Simulation summary

Au2 Fe1 La3 Ni1 in Cm was studied in r2SCAN (remark: not the ground state), where its density of states N(E) averaged over approximately E_F ± 0.4 eV equals 0.801 states/eV per atom, its spin polarization ratio near the Fermi energy equals -19.91 % and its highest spin moment of any atom equals 2.742 μB.
Sn6 Ta1 V5 in Immm was studied in r2SCAN, where its density of states N(E) averaged over approximately E_F ± 0.4 eV equals 0.674 states/eV per atom, its ω_max(Γ) of the simulation cell equals 310.4 cm⁻¹ and its mixing energy relative to VSn and TaSn in the P6/mmm structure equals 13.44 meV atom⁻¹.
Ta3Nb2Bi in Cmmm was studied in PBEsol, where its density of states N(E) averaged over approximately E_F ± 0.4 eV equals 0.735 states/eV per atom, its ω_max(Γ) of the simulation cell equals 221.2 cm⁻¹ and its mixing energy relative to Nb₅Bi and Ta₅Bi in the Cmmm structure equals 11.94 meV atom⁻¹.
Within r²SCAN+rVV10, Ga2 In1 Mg2 Ru1 in C2/m is found to have a density of states N(E) averaged over approximately E_F ± 0.4 eV of 0.390 states/eV per atom.
Within HSE06, Al2 C2 La3 Ti3 in Fmmm is found to have a density of states N(E) averaged over approximately E_F ± 0.4 eV of 0.601 states/eV per atom, a G_Hill of 54.71 GPa, a VRH Young's modulus of 136.5 GPa, an ω_max(Γ) of the simulation cell of 519.0 cm⁻¹, a ν (Hill average) of 0.247 and a polycrystalline P-wave velocity of 5.650 km s⁻¹.
Fe3 Ga1 Si2 in P6/mmm ((0001) in-plane biaxial strain of -0.8%) was studied in HSE03, where its density of states N(E) averaged over approximately E_F ± 0.4 eV equals 0.291 states/eV per atom, its highest spin moment of any atom equals 2.585 μB, its E_strain equals 1.833 meV atom⁻¹ and its mean in-plane stress σ_∥ (positive = tensile) equals -2.726 GPa.
B4 Ca2 Pt2 Rh3 in Fmmm (at the lattice parameters of Ca₂Rh₃Co₂B₄) was studied in r²SCAN+rVV10, where its density of states N(E) averaged over approximately E_F ± 0.4 eV equals 0.234 states/eV per atom.
Within HISS, SrCa3Rh4Sn4 in I4mm is found to have a density of states N(E) averaged over approximately E_F ± 0.4 eV of 0.441 states/eV per atom and a mixing energy relative to SrRhSn and CaRhSn in the P4/nmm structure of 3.900 meV atom⁻¹.
C1 Ca2 La4 N1 Sn2 in I4/mmm was studied in LDA (VWN), where its density of states N(E) averaged over approximately E_F ± 0.4 eV equals 0.364 states/eV per atom.
Within BEEF-vdW, Al3 Ba1 Mg1 in F222 is found to have a density of states N(E) averaged over approximately E_F ± 0.4 eV of 0.374 states/eV per atom.
Within vdW-DF3-opt2, titanium monoselenide in Pnma is found to have a density of states N(E) averaged over approximately E_F ± 0.4 eV of 0.643 states/eV per atom.
Mg1 N1 Zr2 in C2/m was studied in HISS (remark: doubtful), where its density of states N(E) averaged over approximately E_F ± 0.4 eV equals 0.395 states/eV per atom.
Within r²SCAN+SOC, CuTi2P3 in P-4m2 is found to have a density of states N(E) averaged over approximately E_F ± 0.4 eV of 0.455 states/eV per atom.
Within r²SCAN+SOC, Ta4MoW in Cmmm is found to have a density of states N(E) averaged over approximately E_F ± 0.4 eV of 0.928 states/eV per atom and a mixing energy relative to Ta₅W and Mo₅W in the Cmmm structure of -33.11 meV atom⁻¹.
La3Fe2Au2 in C2/m was studied in PBEsol, where its density of states N(E) averaged over approximately E_F ± 0.4 eV equals 0.974 states/eV per atom and its ω_max(Γ) of the simulation cell equals 303.1 cm⁻¹.
Hf3 Nb1 Ru2 in I4̄m2 was studied in r2SCAN, where its density of states N(E) averaged over approximately E_F ± 0.4 eV equals 0.648 states/eV per atom, its G_Hill equals 79.66 GPa, its VRH Young's modulus equals 206.8 GPa, its ω_max(Γ) of the simulation cell equals 223.5 cm⁻¹, its ν (Hill average) equals 0.298 and its polycrystalline P-wave velocity equals 4.656 km s⁻¹.